Computed values

half-Heusler TaCoSn (F-43m) by DFT-r2SCAN → volumetric mass density 11.48 g/cm3, energy relative to competing phases -110 meV per atom, cohesion energy 5.56 eV/atom
F3KPb (R3c, No. 161) by DD-RSH-CAM with spin-orbit coupling → calculated DD-RSH-CAM direct–fundamental gap difference Eg,dir − Eg 0.09 eV